Computed values

Hf3ZrCu2 (space group P4mm) was studied in DFT (r2SCAN), where its states at the Fermi level equals 0.47 per eV per atom.

Within DFT (r2SCAN), Fr2UTe3O12 (space group R-3m) is found to have a states at the Fermi level of 0.093 per eV per atom.

BaSr2Ni (space group Cmcm) was studied in r²SCAN+rVV10, where its states at the Fermi level equals 0.53 per eV per atom.

RhPt2Ag (space group P4/mmm) was studied in DFT (r2SCAN), where its states at the Fermi level equals 0.78 per eV per atom.

Within DFT (r2SCAN), Sr2PdAu2 (space group C2/m) is found to have a states at the Fermi level of 0.34 per eV per atom.

Within DFT (r2SCAN), Y2Pd4Ga3Sn (space group P-4m2) is found to have a states at the Fermi level of 0.52 per eV per atom.

Within DFT (r2SCAN), Ni9Si4B2 (space group I-42m) is found to have a states at the Fermi level of 0.33 per eV per atom.

Within DFT (r2SCAN), MgRhIrSn (space group F-43m) is found to have a states at the Fermi level of 0.44 per eV per atom.